[r2SCAN+rVV10] rhombohedral GeSb₂SeTe₃ (R3m): ΔE_f = -0.12 eV/atom
[r2SCAN+D3(BJ)-ATM] trigonal AgRhS₂ (P3̄m1): ΔE_f = -0.46 eV/atom
[PET-MAD-S 1.6 (machine-learned potential)] monoclinic Hg₃Zn₂STe₄ (Cm): ΔE_f = -0.37 eV/atom
[r2SCAN+rVV10] rhombohedral Cd₂YBiO₆ (R3): ΔE_f = -1.89 eV/atom
[PET-OMAD-S+D3(BJ) (machine-learned potential)] BiInSe3 (R3m): ΔE_f = -0.43 eV/atom
[r2SCAN] Mg2Pd3Ga (P-3m1): ΔE_f = -0.72 eV/atom
[mBEEF] tetragonal Ca₄PBiO (I4mm): ΔE_f = -1.72 eV/atom
[BLYP] rhombohedral Sc₄Zn₃Mg (R3̄m) (remark: doubtful: it includes the strain energy of another functional's geometry): ΔE_f = -0.29 eV/atom